compound & symmetry & system & method & work function φ [eV] \\
\hline
(0001) Y₃Si₂ surface & #148 & - & r2SCAN & 3.0 \\
(331) LiNi₂Al surface & #225 & - & r2SCAN & 4.0 \\
(011) ZrSn₂ surface & #70 & - & r2SCAN & 3.9 \\
(11-28) TiBeP surface & #194 & - & r2SCAN & 4.1 \\
Ca5Ag2Sb & I4/mcm & (112) surface & r2SCAN+rVV10 & 2.8 \\
(11-22) Zr₅Bi₃ surface & #193 & - & r2SCAN+rVV10 & 3.7 \\
(0001) Pd₅B₂ surface & #164 & - & r2SCAN & 4.8 \\
(221) Heusler Cu₂HfAl surface & #225 & - & r2SCAN & 3.9 \\